| Crystal | Symmetry | System | Theory | Remark | Result |
|---|---|---|---|---|---|
| aqueous cleavage of the Si-O bond of Si-OH at a bridgehead of the cage Si(OSiH2O)3SiH (a cluster model of SiO2) by acid hydrolysis with H3O⁺ | - | 3 additional explicit water molecules, 1 M etchant, associative mechanism | r2SCAN-D4/SMD//B3LYP-D4 | this method missed its lab check; probably too high, as the hydronium must stay beside the bond | Gibbs energy of activation at 25 °C taken as the largest increase from the reactants or any preceding minimum 80.0 kJ mol⁻¹; base-10 logarithm of the per-bond Eyring rate in s⁻¹ at 25 °C and an etchant concentration of 1 mol L⁻¹ -1.2 |
| amorphous In-Ga-Zn oxide (In:Ga:Zn = 1:4:1) | - | O atom (bonded to 3 Ga at 1.84 to 1.91 Å) (the highest in coupling of 3 such), defect-free, quenched sample 4 | LAK on r2SCAN geometries | such values missed their lab check; a learned potential made the glass | ¹⁷O quadrupole coupling C_Q (eQV_zz/h) 5.97 MHz |
| reaction Ni(CH2CHCH2)(Cp)* → Ni(CH2CHCH2)* + (Cp)* on Ni/Si-terminated NiSi(111) precovered with 2.6 N(CH3)2 per nm² | - | cell cross-section 1.16 nm^2 | RPBE//rev-vdW-DF2 | the barrier may be too high, as the path starts above the reactants' lowest state; the layer rearranges into a higher form than its reference, and a lower one may exist; any barrier to entering the layer is left out | energy of the activated complex relative to the reactant in the gas phase 1.78 eV |
| the gas-phase ion-pair formation e⁻ + TiCl3(NMe2) → TiCl3⁻ + NMe2⁺ (rearranged) + e⁻ | - | - | ωB97M-V//ωB97X-D3(BJ) | not checked against measurements; unsure, as CCSD(T) disagrees | thermodynamic threshold (T = 0 K) 6.47 eV |
| Ir(EtCp)(cod) adsorbed on Ir(111) precovered with 3.7 CO per nm² | - | 1.61 nm² cell, cod: 1,5-cyclooctadiene | r2SCAN+rVV10//rev-vdW-DF2 | the same calculation in rev-vdW-DF2 missed its lab check on clean surfaces; it binds differently on the clean surface | change in adsorption energy relative to the clean surface (positive = weaker binding) -0.15 eV |
| pristine Au(111) | - | band of the rock of CH3 bonded to N (mixed with the antisymmetric N-C stretch of CH3 bonded to N; the 4th highest in wavenumber of 4 such; one mode per cell) at the reacting site after the step SiMe3(NMe2) → SiMe3* + NMe2*, supercell cross-section 1.2 nm² | rev-vdW-DF2 | such values missed their lab check in r2SCAN+rVV10; the real surface's full reconstruction is left out; the product may have lower forms | harmonic normal-mode frequency 999 cm-1 |
| monoclinic hafnia | - | C<sub>O</sub>-Sr<sub>Hf</sub> complex, ground-state configuration in each charge state | DD-r2SCAN | the pair may not be bound; the supercell may bias an open shell's anisotropy; not checked against measurements | dE_f/dε_∥ ((001) biaxial strain, tension positive, charge state -3, E<sub>F</sub> = E<sub>VBM</sub>) -470 meV/%; strain coefficient of the formation energy for uniaxial stress along [100], tension positive, charge state q = -3, E<sub>F</sub> = VBM -246 meV/% |
| (100)-oriented Si slab with a 2×1 reconstruction and every dimer atom singly terminated by Cl | - | one impact of a neutral 50 eV Ar atom, incident at 30° from the normal, on a line that passes 1.19 Å from Cl 1.9 Å above the top and 1.03 Å from Si 1.2 Å below the top, slab at 0 K | r2SCAN molecular dynamics | not checked against measurements; one trajectory, not a mean | exit energy of the reflected Ar 2.14 eV; percentage of initial kinetic energy retained by the reflected argon 4.3 %; angle of reflection θ<sub>r</sub> of Ar relative to the normal 37 deg; total scattering angle of reflected Ar with respect to the incident beam direction 128 deg |
| amorphous In-Ga-Zn oxide (In:Ga:Zn = 2:1:1) | - | O atom (of those within 4 Å) whose 1s level changes most at an O vacancy (charge +2) | HSE06 ΔSCF on r2SCAN geometries | not checked against measurements; a learned potential made the glass; without the cell's charged background, about 0.2 eV higher per unit of positive charge; some sites aren't minima in HSE06; some sites include a lasting rearrangement of the glass | O 1s BE shift vs. the defect-free film's O mean (average of 34 sites) 0.41 eV; ΔBE(O 1s) relative to the O mean in the defect-free film (min of 34 sites) -1.04 eV; O 1s core-level shift (CLS) from the mean O 1s BE of the defect-free film, maximum across 34 sites 1.16 eV; chemical shift of the O 1s binding energy with respect to its average in the defect-free film, averaged over the 4 O atoms bound to 2 In and 1 Ga 0.40 eV; avg. ΔBE(O 1s) (4 sites bonded to 2 In + 1 Ga + 1 Zn, vs. mean O BE of the defect-free film) 0.61 eV |
| amorphous Al2O3 on amorphous In3GaZn2O8 | - | Ga atom (bonded to 4 O at 1.85 to 1.93 Å; 2.4 Å from the defect's centre; 1.2 Å into the amorphous In3GaZn2O8 from the interface) at an O vacancy (charge 0; 0.6 Å into the amorphous In3GaZn2O8 from the interface) in a stack | PBEsol ΔSCF on HSE06 geometries | atoms' shifts narrowly missed their lab check; one small model of the interface | Ga 2p CLS vs. the same atom with the defect absent 0.05 eV; Ga 2p chemical shift due to initial-state effects, relative to the same atom in the defect-free system 0.29 eV; final-state (screening) contribution to the Ga 2p binding energy shift relative to the same atom in the defect-free structure -0.24 eV |
| ZrO<sub>2</sub>:Sc,W (12.5 and 6.25 cat%, respectively) in the monoclinic P21/c phase | - | no applied stress, one SQS realization with cell contents Zr<sub>26</sub>Sc<sub>4</sub>W<sub>2</sub>O<sub>64</sub> | r2SCAN+rVV10 | - | effective coordination number of oxygen 3.3; mean O bond length 2.123 angstrom |
| CoSi2 | Fm-3m | cleavage through a sheet of C on Si sites in the (111) plane, fluorite-type structure, 2.05 C per nm² or 1 per 4 primitive cells of the plane, neutral cell, cut between atomic planes 1.53 Å apart, with Si outermost on both sides | RPBE on rescaled r2SCAN geometries | not checked against measurements; may be of another magnetic state | rigid ΔW<sub>sep</sub> per C atom (doped minus pure crystal) 0.35 eV; critical stress σ<sub>c</sub> for rigid cleavage, estimated at the r²SCAN peak-stress opening 26.4 GPa; relative change in cohesive strength vs. the pure crystal (estimated at the r2SCAN peak-stress separation) 5.1 % |
| bond-breaking step CH<sub>3</sub>OH* → CH<sub>3</sub>O* + H* on iodine-precovered molybdenum (321), 6.3 I nm⁻² | - | cell cross-section 1.11 nm^2 | r2SCAN+rVV10//rev-vdW-DF2 | not checked against measurements | reaction energy with each species adsorbed separately -1.39 eV |
| wurtzite AlN | P63mc | Ni on Al's site, charge -1, spin 1, about Cs symmetry, nucleus: Al with 4 N at 1.89 to 1.90 Å, 4.95 Å from the atom with the most spin | PBEsol on HSE06 geometries | the isotropic part lacks core polarization | a<sub>iso</sub>(²⁷Al) 2.37 MHz; axial part b of the aluminum-27 hyperfine interaction (A∥ = A<sub>iso</sub> + 2b) 0.39 MHz |
| dangling bond on Si bonded to two C and one O, near the interface between SiO<sub>2</sub> and the underlying 3C-SiC(001) | - | 0.8 Å into the 3C-SiC from interface 1, total charge 0, reaction: Si• + H2 → Si-H + H | HISS | one path at one site in one model; may include a change elsewhere in the stack; the same calculation in HSE06 missed its lab check | apparent activation energy relative to the separated neutral dangling bond and gas-phase H<sub>2</sub> 1.54 eV; reaction energy for infinitely separated reactants and products 0.98 eV |
| 4H-SiC | P63mc | Be on Si's site next to P on C's site, 4H polytype, charge 0, spin 1/2, on the hexagonal site of Si and the quasi-cubic site of C, about C1 symmetry, nucleus: C with 1 Be at 1.81 Å and 3 Si at 1.85 to 1.86 Å, 2.95 Å from the atom with the most spin | hybrid DFT (HSE06) | - | A<sub>iso</sub>(¹³C) 12.9 MHz; dipolar ¹³C hyperfine coupling constant T (A∥ = a<sub>iso</sub> + 2T) 7.40 MHz; spin density integrated over the atom's Voronoi cell 0.070 electrons; l = 0 projected spin population in the atom's PAW sphere 0.003 electrons; local p-channel spin population (PAW-sphere projection) 0.041 electrons |